Simulation summary

G₀W₀@r2SCAN + r2SCAN relaxation energies gives interstitial B in Si2ON2 in Cmc21 (remark: a lower state may be missing; an unsure finite-size correction; the host's gap may be too narrow; not converged with the cell's size; not checked against measurements) a transition level ε(+3/+2) measured from the VBM of 1.90 eV.

G₀W₀@r2SCAN + r2SCAN relaxation energies predicts that Ru in an interstitial position in rutile titania (remark: a lower state may be missing; less sure for a partly filled d or f shell; a charge may not be stable; the host's gap is unsure; not converged with the cell's size; not checked against measurements) has a transition level ε(+3/+2) measured from the VBM of 1.57 eV.

HSE06 predicts that an adatom of S on the Se face on free-standing monolayer WSSe (Janus 2H) (remark: the same atoms are lower as another defect; such values missed their lab check) has a transition level ε(0/-1) measured from the VBM of 2.44 eV, a transition level ε(0/-1) measured down from the CBM of -0.20 eV and a defect level ε(0/-1) with respect to the vacuum level of -3.38 eV.

HSE06 gives interstitial oxygen in low-density amorphous InGaZnO$_4$ (5.24 g/cm³) (at a site where it rests at charge 0 as a peroxide ion, with O bonded to In at 2.14 Å, In at 2.15 Å, and O bonded to Zn at 2.04 Å, In at 2.28 Å) (remark: a learned potential made the glass; not checked against measurements, and a related check on crystals missed; one site in one model; includes a lasting rearrangement of the glass) a transition level ε(0/-2) measured from the VBM of 1.28 eV.

r2SCAN+rVV10 gives carbon ad-atom on a free-standing InSe sheet one layer thick (remark: the same atoms are lower as another defect; such values missed their lab check) a transition level ε(+2/+1) measured from the VBM of -0.86 eV, a transition level ε(+2/+1) measured down from the CBM of 2.93 eV, a defect level ε(+2/+1) with respect to the vacuum level of -7.13 eV, a transition level ε(+1/0) measured from the VBM of 0.48 eV, a transition level ε(+1/0) measured down from the CBM of 1.59 eV and a defect level ε(+1/0) with respect to the vacuum level of -5.79 eV.

r2SCAN with HSE06 band edges gives Sb substituting for Al in aluminium nitride (AlN) (remark: an unsure finite-size correction; a charge may not be stable; the host's gap may be too narrow) a transition level ε(+2/+1) measured from the VBM of 3.17 eV and a transition level ε(+2/+1) measured down from the CBM of 2.42 eV.

DD-RSH-CAM predicts that S substituting for N in Al$_7$GaN$_8$ in Cm, #8 (an ordered alloy, on the 4b site with 4 Al neighbours at a mean 1.89 Å) (remark: a lower state may be missing; a less sure level; may be too shallow; this method missed its lab check) has a transition level ε(+1/0) measured from the VBM of 5.76 eV and a transition level ε(+1/0) measured down from the CBM of 0.22 eV.

DD-RSH-CAM + a hydrogenic model with r2SCAN's band mass gives Li on Zn's site in ZnTe in F-43m (remark: spin-orbit coupling matters here, and is left out; this method missed its lab check) a transition level ε(0/-1) measured from the VBM of 0.07 eV and a transition level ε(0/-1) measured down from the CBM of 2.73 eV. As measured, ZnTe (F-43m) has a defect level above the valence band of 0.06 eV (for Li, acceptor, Zn site, ionization energy) and a defect level above the valence band of 60.6 meV (for Li, acceptor, Zn site).

G₀W₀@r2SCAN + r2SCAN relaxation energies predicts that B substituting for O in magnesia (MgO) (remark: an unsure finite-size correction; the host's gap may be too narrow; not converged with the cell's size; not checked against measurements) has a transition level ε(+5/+4) measured from the VBM of 2.00 eV and a transition level ε(+4/+3) measured from the VBM of 2.21 eV.

HSE06 predicts that As substituting for O in tetragonal lead titanium oxide (on the 1b site with 1 Ti neighbours at a mean 1.76 Å) (remark: an unsure finite-size correction; the host's gap is unsure; not checked against measurements) has a transition level ε(+5/+3) measured from the VBM of 1.21 eV and a transition level ε(+5/+3) measured down from the CBM of 1.94 eV.

r2SCAN+rVV10 + SOC predicts that Ta on Zr's site beside an adatom of H in free-standing monolayer 1T-ZrS2 (remark: depends on the cell's size; the same atoms are lower as another defect; such values missed their lab check) has a transition level ε(0/-1) measured from the VBM of 1.70 eV, a transition level ε(0/-1) measured down from the CBM of -0.20 eV and a defect level ε(0/-1) with respect to the vacuum level of -5.06 eV.

DD-RSH-CAM predicts that B substituting for Hf in hafnium orthosilicate (HfSiO$_4$) in I4$_1$/amd, #141 (remark: a charge may not be stable; the carriers may be the host's own; this method missed its lab check) has a transition level ε(+2/+1) measured from the VBM of 2.05 eV, a transition level ε(+2/+1) measured down from the CBM of 6.81 eV, a transition level ε(+1/0) measured from the VBM of 2.20 eV and a transition level ε(+1/0) measured down from the CBM of 6.67 eV.

HSE06 gives Co substituting for Zr in baddeleyite (zirconium oxide) (remark: less sure for a partly filled d or f shell; the carriers may be the host's own; a charge may not be stable; the host's gap may be too narrow; this method missed its lab check) a transition level ε(+3/+2) measured from the VBM of 0.48 eV and a transition level ε(+3/+2) measured down from the CBM of 4.78 eV.

r2SCAN predicts that O on C's site next to a vacancy of Si in 4H-SiC in P63mc (on the hexagonal site of C and the quasi-cubic site of Si, net spin 2 μB at charge 0 and 1 μB at charge -1) (remark: this method missed its lab check) has a transition level ε(0/-1) measured from the VBM of 1.62 eV and a transition level ε(0/-1) measured down from the CBM of 0.99 eV.

HSE06 predicts that the N_O defect in a-In-Ga-Zn-O with a cation ratio of In:Ga:Zn = 5:1:6 (at an O site originally bonded to In at 2.03 Å, Zn at 2.05 Å, In at 2.09 Å, Zn at 2.44 Å) (remark: a learned potential made the glass; not checked against measurements, and a related check on crystals missed; one site in one model) has a transition level ε(+1/-1) measured from the VBM of 1.90 eV.

r2SCAN+rVV10 + SOC gives free-standing 2H-MoS$_2$ monolayer with P at the S site (remark: such values missed their lab check) a transition level ε(+1/0) measured from the VBM of -0.36 eV, a transition level ε(+1/0) measured down from the CBM of 2.09 eV, a defect level ε(+1/0) with respect to the vacuum level of -6.49 eV, a transition level ε(0/-1) measured from the VBM of 0.56 eV, a transition level ε(0/-1) measured down from the CBM of 1.17 eV and a defect level ε(0/-1) with respect to the vacuum level of -5.56 eV.